First-principles data

Crystal	System	Method	Remark	⁶⁷Zn quadrupole coupling constant (C_Q) [MHz]
indium zinc oxide (amorphous, 1 In per 5 Zn)	Zn atom (bonded to 3 O and 1 H; to 4 O without the defect; 1.84 Å from the defect) at an O vacancy holding one H (charge +1; as H on metal; the missing O was bonded to 1 In and 3 Zn; nearest metals Zn at 1.9 Å, Zn at 2.0 Å, In at 2.4 Å, Zn at 2.8 Å and Zn at 3.1 Å)	HSE06 on r2SCAN geometries	such values missed their lab check; a learned potential made the glass; the sign means little, as η is near 1	-29.3